{"compound": "LiGdTe2", "space_group": "R-3m", "system": "(10-17) surface", "method": "r2SCAN", "specific surface energy [J/m2]": 0.32}
{"compound": "monoclinic CdZn₂S₃", "space_group": "Cc, monoclinic", "method": "r2SCAN with the gap of HSE06, with independent particles", "largest principal refractive index at 1550 nm": 2.31}